{"formula": "Si(110):H (1 H per top Si) after H → F exchange at 9.6 sites/nm²", "case": "recoil ejection of F from the surface, 7.238 eV F recoil perpendicular to and away from the surface, site 0.05 Å below the outermost atom, 1 F–Si surface bond, cell area 1.25 nm², 0 K, one run", "xc": "r2SCAN molecular dynamics", "kinetic energy of the F along the normal (at 6.52 fs) [eV]": 5.75, "kinetic energy of the F along the normal (at 14.16 fs) [eV]": 3.78, "kinetic energy of the F along the normal (at 23.58 fs) [eV]": 2.26, "kinetic energy of the F along the normal (at 35.4 fs) [eV]": 1.33, "kinetic energy of the F along the normal (at 49.9 fs) [eV]": 0.82, "kinetic energy of the F along the normal (at 70.04 fs) [eV]": 0.54}